First-principles data

1. Al, (10-11)-oriented slab, approximately 11 Å thick: PBEsol density of states within about 0.2 eV of the Fermi energy 0.482 states/eV per atom